harmonic transition-state theory on RPBE//rev-vdW-DF2 predicts that the reaction CCCC* → 2 C2* on Ir(211) has a log10 of the forward rate constant in s⁻¹ at 200 °C of 5.6, a log10 of the forward rate constant in s⁻¹ at 300 °C of 7.0, a log10 of the forward rate constant in s⁻¹ at 400 °C of 7.9 and a base-10 logarithm of the per-site reverse rate constant in s⁻¹ at 300 °C and unit coverages of -2.1.
harmonic transition-state theory on r2SCAN+rVV10//rev-vdW-DF2 predicts that the surface reaction CH₃C(CH₂)C(CH₂)(CH₃)O(ads) + O(ads) → CH₃C(CH)C(CH₂)(CH₃)O(ads) + OH(ads) on Ru(0001) (remark: the same calculation in rev-vdW-DF2 missed its lab check on barriers) has a log₁₀(k_1/s⁻¹), forward step, per site with θ = 1 for each adsorbed reactant, T = 200 °C of -3.2, a log₁₀(k_1/s⁻¹), forward step, per site with θ = 1 for each adsorbed reactant, T = 300 °C of -0.3, a log₁₀(k_1/s⁻¹), forward step, per site with θ = 1 for each adsorbed reactant, T = 400 °C of 1.7 and a base-10 logarithm of the per-site reverse rate constant in s⁻¹ at 300 °C and unit coverages of 2.2.
harmonic transition-state theory on rev-vdW-DF2 predicts that dissociation of adsorbed Si₂H₆ into 2 adsorbed SiH₃ on Rh(111) at a Cl precoverage of 4.0 nm⁻² (periodic surface cell of 1.01 square nanometres) (remark: this method missed its lab check on clean surfaces' barriers; it may split as it lands; the path may rise further; only an estimate, as no saddle converged; further bonds break past the saddle) has a log10 of the forward rate constant in s⁻¹ at 200 °C of 11.5, a log10 of the forward rate constant in s⁻¹ at 300 °C of 11.6 and a log10 of the forward rate constant in s⁻¹ at 400 °C of 11.6.
harmonic transition-state theory on optB88-vdW//rev-vdW-DF2 gives the reaction Mo(C6H6)2* + O* → Mo(cyclo[CCHCHCHCHCH])(C6H6)* + OH* on Mo(110) precovered with 4.6 O per nm² (periodic surface cell of 1.75 square nanometres) (remark: the same calculation in rev-vdW-DF2 missed its lab check on clean surfaces' barriers; may be too fast, as any rise to the separated fragments isn't counted) a log₁₀(k_1/s⁻¹), forward step, per site with θ = 1 for each adsorbed reactant, T = 200 °C of -2.9, a log₁₀(k_1/s⁻¹), forward step, per site with θ = 1 for each adsorbed reactant, T = 300 °C of -0.1 and a log₁₀(k_1/s⁻¹), forward step, per site with θ = 1 for each adsorbed reactant, T = 400 °C of 1.9.
harmonic transition-state theory on r2SCAN+rVV10//rev-vdW-DF2 predicts that the reaction P2* → 2 P* on Al-terminated θ-CuAl2(001) (remark: the same calculation in rev-vdW-DF2 missed its lab check on barriers; the surface itself rearranges) has a log10 of the forward rate constant in s⁻¹ at 200 °C of 12.0, a log10 of the forward rate constant in s⁻¹ at 300 °C of 12.1 and a log10 of the forward rate constant in s⁻¹ at 400 °C of 12.2.